DFT results

Crystal  System  Method  Remark  Result
1 ML H(fcc)/Ru(0001)  surface Ru atom (bonded to 2 H and 9 Ru, and to O of the adsorbate; level with the adsorbate-free surface's top heavy atom; one of 3 alike) beside reacted acetone (turned into C3H7O (with H from the slab, on Ru)), adsorbed at a surface density of 0.99 × 10¹⁴ per cm²  r²SCAN ΔSCF on r²SCAN+rVV10 geometries  other products may be lower  core-level Ru 3d5/2 binding energy (from the Fermi level, calibrated to one measured line) 280.00 eV; core-level Ru 3d5/2 binding-energy shift (relative to the substrate's own line) 0.00 eV; initial-state part of the Ru 3d5/2 shift (relative to the substrate's own line) 0.06 eV; final-state (screening) part of the Ru 3d5/2 shift (relative to the substrate's own line) -0.06 eV
clean (110) surface of RuAl  surface Ru atom (bonded to 6 Al and 4 Ru, and to O of the adsorbate; 0.1 Å above the adsorbate-free surface's top heavy atom) beside intact adsorbed MoOCl4, adsorbed at a surface density of 1.00 × 10¹⁴ per cm²  PBEsol ΔSCF on r²SCAN+rVV10 geometries  its lab check passed, but had no case like this; its calibration, in a metal, may not carry over; at best metastable, as a reacted form is lower  core-level Ru 3d5/2 binding energy (from the Fermi level, calibrated to one measured line) 279.00 eV